Computed values

Calculations on the etch step (*Ge)GeH2(OH) + HF(g) → *GeH + GeH2F(OH)(g) (HF breaking the last Ge-Ge back bond) on H-terminated Ge(111) (one H per surface Ge atom) (periodic slab with a lateral area of 1.25 nm²) with r2SCAN+rVV10 yield a d(Ge–H) of the new bond in the product of 1.54 angstrom. With r2SCAN, we obtain for Rh_Si at the 90° Shockley partial in silicon (Si) (Fd$\bar{3}$m) (Burgers vector 1/6⟨112⟩, line along ⟨110⟩, glide plane (111), core structure: glide set, with the single-period reconstruction, one defect per 15.4 Å of line) a shortest bond length of Rh at the dislocation core in the -1 charge state of 2.28 angstrom, a Löwdin atomic charge of Rh at the dislocation core (defect charge state -1) of 0.18 e, a core-centre distance of the minimum-energy site, charge -1 of 0.7 angstrom and a Voronoi excess volume, before segregation, of its most favourable core site at charge -1 of 0.0 %. Calculations on a Ga atom (bonded to 4 O at 1.81 to 1.87 Å) in a-In-Ga-O (cation ratio In:Ga = 1:5) (quenched, defect-free, sample ID 4) with LAK on r2SCAN geometries (remark: such values missed their lab check; a learned potential made the glass) yield a quadrupole interaction constant C_Q of the ⁷¹Ga nucleus of 10.3 MHz. With r2SCAN, we obtain for Al on Si's site next to O on C's site in 4H-SiC (P63mc) (4H polytype, charge -1, on the Si site with 4 C at 1.88 to 1.89 Å and the C site with 4 Si at 1.88 to 1.90 Å) a Bader charge of one C atom 2.2 Å from the defect center of -2.75 e, a q$_{Bader}$(Si) averaged over 2 atoms 2.3 Å from the defect center of 2.80 e, a q$_{Bader}$(C) averaged over 2 atoms 2.6 Å from the defect center of -2.79 e, a Bader charge of one Si atom 2.7 Å from the defect center of 1.64 e, a Bader charge of one C atom 2.8 Å from the defect center of -2.75 e and a Bader charge of one Si atom 2.9 Å from the defect center of 2.73 e. Calculations on a single Ir adatom on Mg(0001) with PBEsol (remark: the same calculation in r2SCAN+rVV10 missed its lab check on barriers; the adatom is metastable, as it's lower once it enters or rearranges the surface) yield an exchange-mechanism migration barrier of the adatom at the surface of 0.067 eV. With HSE06, we obtain for an N vacancy near the interface of SiO$_2$ on polar GaN surfaces (1.3 Å inside GaN from interface 1, SiO$_2$/GaN on the (0001) Ga face) (remark: one site in one model; a metastable level; the defect moves or rebonds away from this site; includes a wider rearrangement of the stack; an unsure charge correction; this method missed its lab check) an energy of the +3/+2 transition level relative to the valence-band edge of GaN of 2.35 eV and an energy of the +2/+1 transition level relative to the valence-band edge of GaN of 1.85 eV. Calculations on the $\mathrm{Ti_{Si}}$-$\mathrm{V_{N}}$ complex in beta-silicon nitride (N site with Si coordination number 3 and average bond distance 1.73 Å, supercell moment 0 μB for charge +3, 1 μB for charge +2, metastable atomic arrangement for charge +3) with r2SCAN (remark: one charge is never the lowest (negative U); one charge would lose its carrier to a band) yield a ΔQ in the one-dimensional configuration coordinate diagram (+3/+2) of 3.50 amu^½ Å and a maximum atomic displacement between charge states +3 and +2 of 0.56 angstrom. With HSE06 on r2SCAN+rVV10 geometries, we obtain for Hf$_{0.75}$Zr$_{0.25}$O$_2$ in the orthorhombic Pbcn structure with 12.5% Sc on the cation sublattice and 3.12% charge-compensating vacancies on the O sublattice (σ = 0, single SQS configuration, Hf$_{21}$Zr$_7$Sc$_4$O$_{62}$) (remark: not checked against measurements) an energy of the highest filled state with respect to the polar Pca2_1 phase's, with the anions as the alignment reference of -0.40 eV and a conduction band edge relative to that of the polar Pca21 phase, with levels aligned at the anions of -0.41 eV.